First-principles data

We ran PBE+D3(BJ) on BiSb3Te6 in R3m and found that its mean atomic volume is 31.9 Å³ per atom. We ran HSE06 on HfTi3O8 in C2/m and found that its computed smallest valence-to-conduction band gap at the same k-point is 3.411 eV. When wurtzite CuCl in P63mc ([1-100] axis strained uniaxially by -1.6%) is calculated with PBE, the mh* (harmonic average over directions) is 0.927 mₑ, the strain energy Es is 0.488 meV per atom and the uniaxial normal stress (compression negative) is -0.494 GPa. Experiment gives unstrained CuCl (F-43m) a hole mass of 1.8 m_e (single crystal). When TiMoSi4 in F222 ([100] axis strained uniaxially by +1%) is calculated with PBEsol, the computed E_gap is 0.00 eV. We ran PBE on cubic perovskite PbSnO3 (Pmmm initial structure) and found that its energy per atom referenced to the Pm-3m structure is 0.00 meV per atom. We ran r2SCAN on HfSnS3O in Cm (under uniaxial strain of +3.6% in the [010] direction, other dimensions fixed) and found that its average nearest-neighbor distance is 2.245 Å, its minimum first-shell distance around Hf is 1.922 Å and its longest Hf bond length in the first coordination shell is 2.218 Å. We ran PET-OMat-S (machine-learned potential) on VNiAg in Imm2 and found that its E_form is 0.17 eV atom⁻¹. We ran PBEsol on KFeF3 in Pm-3m (remark: not the ground state) and found that its net magnetic moment μ is 0.00 μB/atom. We ran GFN1-xTB (tight binding) on TaMo3S8 in P-6m2 and found that its softest optical mode frequency at q = 0 (negative if unstable) is 12.64 1/cm. When Te-I ((0001) in-plane biaxial strain of -0.8%) is calculated with PBE+D3(BJ), the lattice parameter along the a axis is 4.263 Å, the cell length c is 5.992 Å, the mass per unit volume is 6.740 g/cm³, the average nearest-neighbor distance is 2.911 Å, the minimum first-shell distance around Te is 2.911 Å and the longest Te bond length in the first coordination shell is 2.911 Å. When unstrained Te (hexagonal-rhombohedral, P3121) is measured, the density is 6.25 g/cm³. When unstrained Te (selenium type, hexagonal, P3121) is measured, a = 4.457, c = 5.929 Å. We ran PBEsol on MoSi2-type Hf2Cu in I4/mmm and found that its N(E) within ~0.2 eV of EF is 0.494 states/eV per atom and its Fermi velocity averaged over the Fermi surface is 3.925 10⁵ m/s. When Ge3SiO8 in R-3 ([1-100] axis strained uniaxially by +0.8%) is calculated with PBEsol, the lattice parameter along the a axis is 6.573 Å, the cell length c is 8.158 Å, the mass per unit volume is 6.133 g/cm³, the average nearest-neighbor distance is 1.856 Å, the minimum first-shell distance around Ge is 1.893 Å and the longest Ge bond length in the first coordination shell is 1.965 Å. When a free-standing 2D crystal of WReS4 (-1% in-plane uniaxial strain perpendicular to the shortest lattice vector) is calculated with r2SCAN, the N(E) within ~0.2 eV of EF is 0.450 states/eV per atom. We ran PBE on BaSrTi2O6 in R3m and found that its E_form is -3.11 eV atom⁻¹. We ran LDA on Ga2AlN3 in P63mc (remark: doubtful: it includes the strain energy of another functional's geometry) and found that its E_form is -1.26 eV atom⁻¹. We ran PBE on MgZnSe2 in P-4m2 ((100) in-plane biaxial strain of +1%) and found that its mh* (harmonic average over directions) is 0.349 mₑ, its strain energy Es is 1.385 meV per atom and its mean in-plane stress σ∥ (positive = tensile) is 0.925 GPa.